a-Al2O3 (7.2 OH/nm²), surface Al atom (bonded to 5 O, and to O of the adsorbate; 1.9 Å below the adsorbate-free surface's top heavy atom) beside intact adsorbed Si(OEt)4, coverage 0.45 per nm² by r²SCAN ΔSCF on r²SCAN+rVV10 geometries (remark: its lab check passed, but had no case like this; one small patch, and a learned potential made the glass; the surface is metastable, as it has a lower form) → Al 2p3/2 CLS relative to the substrate component 0.76 eV, initial-state part of BE(Al 2p3/2) − BE(substrate Al 2p3/2) 0.66 eV, final-state term of ΔE_B(Al 2p3/2) relative to the substrate peak 0.10 eV